trigonal CsF6RbTi (P3m1)
functional: PBEsol
incompressibility: 23 GPa

ZnIn3Se3S (Pm-3m)
functional: PET-OMat-S (machine-learned potential)
incompressibility: 50 GPa

trigonal K3NaO6Te2 (P-3)
functional: MACE-MPA-0 (machine-learned potential)
incompressibility: 27 GPa

tetragonal Ge3Pt8Si (P4/mmm)
functional: PBE
incompressibility: 184 GPa

orthorhombic AlGa2N3 (Cmc2_1)
functional: r2SCAN+D3(BJ)
incompressibility: 206 GPa

orthorhombic perovskite barium metaplumbate
functional: PBEsol
incompressibility: 113 GPa

Mg2SiSe6S (R3)
functional: PBE+D3(BJ)
incompressibility: 30 GPa

zincblende aluminum phosphide (F-43m)
functional: PBE+D4
incompressibility: 89 GPa
measured: bulk modulus 95 GPa

rhombohedral scandium oxide (Sc2O3) (R-3c)
functional: PBE
incompressibility: 174 GPa
measured: Sc2O3 (Ia-3): bulk modulus 154 GPa

triclinic GeHfN4O2Si2 (P1)
functional: MACE-MPA-0 (machine-learned potential)
incompressibility: 86 GPa

rhombohedral Ga7P4Sb3 (R3)
functional: PET-OMAD-S (machine-learned potential)
incompressibility: 64 GPa

monoclinic AlBInP4Sc (Cm)
functional: PET-OMat-S (machine-learned potential)
incompressibility: 70 GPa